{"formula": "LiY3Pd2", "sg": "Fd-3m", "xc": "DFT-r2SCAN", "volume [Å³/atom]": 22.0}
{"formula": "Ac4Bi2MgO4", "sg": "I4/mmm", "xc": "DFT-HSE06", "calculated band gap [eV]": 0.75}
{"formula": "CdZnSeS", "sg": "Pmn21", "xc": "DFT-r2SCAN", "bulk modulus [GPa]": 62}
{"formula": "Mg7NiO8", "sg": "P4/mmm", "case": "(201)-oriented surface", "xc": "r2SCAN+U", "surface energy [J/m2]": 1.49}